Formula	Symmetry	Theory	Result
C2PSV4	No. 187	r2SCAN meta-GGA	small-sphere absorption in water over the 400–700 nm range 16 μm²/μm³; small-sphere absorption in water over the 700–1350 nm range 6.1 μm²/μm³
BeEuO5Sm2	No. 14	r2SCAN shifted to the HSE06 gap	RI (long-wavelength limit) 2.07; ε∞ 4.28; refractive index n (λ = 589 nm) 2.15; Δn (long-wavelength limit) 0.044; birefringence at a wavelength of 589 nm 0.048; lowest photon energy with direct absorption coefficient α_dir ≥ 1 μm⁻¹ 2.63 eV
Ba2SrYSe4	P2/m	r2SCAN+rVV10	C46 16.5 GPa
Ir5Mo3	No. 38	r2SCAN meta-GGA	small-sphere absorption in water over the 400–700 nm range 6.5 μm²/μm³; small-sphere absorption in water over the 700–1350 nm range 3.0 μm²/μm³